SnCs2Cl3Br in No. 107 | LDA | formation energy per atom -1.75 eV/atom
Sr2Ca2SbBiO in No. 107 | PBEsol (remark: doubtful: two programs disagree under PBEsol) | static dielectric constant ε_0 21.5
Na2LiP in P63/mmc | PBEsol | computed VBM–CBM gap 0.81 eV
Zr2AgZn in P4/mmm | HSE06 | formation energy per atom -0.10 eV/atom
Au3CuAg2 in C2/m, -1.5% uniaxial strain along [010] | EAM (force field) (remark: without LO-TO splitting) | highest Γ-point phonon frequency 166 1/cm
BaAu2SnS2Se2 in C2 | HSE06 | formation energy per atom -0.83 eV/atom
SiSSe in No. 12 | rVV10 | lowest optical phonon frequency at Γ (imaginary shown as negative) 63.11 1/cm
MoVS4 in No. 38, with the lattice vectors of WMoS4 | rVV10 | N(E) within ~0.2 eV of E_F 0.558 states/eV per atom
BaY3Pd in Pm-3m | PET-OMAD-S (machine-learned potential) | lowest optical phonon frequency at Γ (imaginary shown as negative) 43.89 1/cm
Hf3C2N in No. 164 | HSE12s | computed VBM–CBM gap 0.00 eV
Ba2LaZrO6 in C2/m | PBEsol | bulk elastic modulus 110 GPa
TaKF6 in No. 225 | HSE06 | computed VBM–CBM gap 8.70 eV
SnPtS2Se2 in P-3m1, -2% biaxial strain in the (0001) plane | r2SCAN+D3(BJ) | E_strained − E_unstrained 9.455 meV/atom | average in-plane stress (σ_xx + σ_yy)/2 (tensile > 0) -3.421 GPa
Mg4Mn4Sn3Ge in I4mm | PBEsol | formation energy per atom -0.05 eV/atom
SnCu4Mg in No. 216, under biaxial strain of -1% in the (001) plane | r2SCAN | N(E) within ~0.2 eV of E_F 0.142 states/eV per atom | E_strained − E_unstrained 1.968 meV/atom | average in-plane stress (σ_xx + σ_yy)/2 (tensile > 0) -2.237 GPa
alpha-WO3 in No. 129, [001]–[110] shear strain: +1.5% | HSE06 | computed VBM–CBM gap 1.76 eV [experiment: unstrained WO3 (P21/c): band gap = 2.6 eV]
AlBiO3 in No. 8 | HSE06 | computed VBM–CBM gap 3.34 eV
VNi in No. 221 | PBEsol | computed VBM–CBM gap 0.00 eV
SrRhP in P-6m2 | HSE06 | bulk elastic modulus 92 GPa
ScTiInAl in I4/mmm | HSE06 | N(E) within ~0.2 eV of E_F 0.270 states/eV per atom | degree of spin polarisation around E_F -1.30 % | G_VRH 57.98 GPa | Young's modulus (Voigt–Reuss–Hill average) 141.6 GPa | C11 138.4 GPa | C12 62.39 GPa
InGa6P5As2 in R3m, -1.5% uniaxial strain along [11-20] | HSE06 | computed minimum vertical band gap 1.227 eV | E_strained − E_unstrained 2.048 meV/atom | σ (uniaxial, tension positive) -2.018 GPa
CuNiAl in No. 74 | r2SCAN (remark: doubtful: two programs disagree under PBEsol) | direction-averaged Drude plasma frequency 4.546 eV
Mg2BiN in R-3m | PET-OMat-S (machine-learned potential) | lowest optical phonon frequency at Γ (imaginary shown as negative) 32.86 1/cm
famatinite Cu3SbS4 in No. 121, under biaxial strain of +1.6% in the (100) plane | PET-MAD-S 1.6 (machine-learned potential) | lowest optical phonon frequency at Γ (imaginary shown as negative) 74.13 1/cm
GaHg2AgS4 in No. 121 | PBEsol | formation energy per atom -0.36 eV/atom
LaNbO4 in I41/a, +0.8% biaxial strain in the (001) plane | r2SCAN+SOC | E_strained − E_unstrained 1.389 meV/atom | average in-plane stress (σ_xx + σ_yy)/2 (tensile > 0) 1.944 GPa
Pt8NiPd in P4/m, -1.6% biaxial strain in the (001) plane | r2SCAN (remark: doubtful: the cells may be in different spin or electronic states, so their differences needn't come from the stated change) | unit-cell edge length c 3.994 angstrom | minimum distance from Pt to its nearest neighbors 2.625 angstrom | maximum first-shell Pt–neighbour separation r_max 2.837 angstrom | perpendicular strain ε_⊥ along the (001) normal 2.336 %
Au3BaGe in No. 107 | SevenNet-l3i5 (machine-learned potential) | formation energy per atom -0.54 eV/atom
Mg3HfZr2Ir3In3 in Imm2 | MACE-MPA-0+D3(BJ) (machine-learned potential) | transverse acoustic velocity v_T in polycrystalline form 2.406 km s⁻¹ | Debye temperature Θ_D from the average sound velocity 309.2 K
Nb3Ta3As3Sb2P in No. 5, at p = 2 GPa | PET-MAD-S 1.6 (machine-learned potential) | lowest optical phonon frequency at Γ (imaginary shown as negative) 83.68 1/cm
A15 V3Sb in No. 223 | PBEsol (remark: without LO-TO splitting) | highest Γ-point phonon frequency 279 1/cm
AlSnMn in No. 131 | PBEsol | magnetization M 0.52 μB/atom